Computed values

When triclinic Bi2Sb4As3Se3 (#2) is calculated with r²SCAN (remark: doubtful: the cell and its end members may not have kept one structure), the energy relative to the composition-weighted average of Bi2AsSe and Sb2AsSe in their R-3m forms is 1.579 meV atom⁻¹.